First-principles data

ZrI4 (space group C2/c)
functional: rev-vdW-DF2
remark: has imaginary modes
energy of a P-1 structure above this one: 0.059 eV/atom
energy of a P2/c structure above this one: 0.001 eV/atom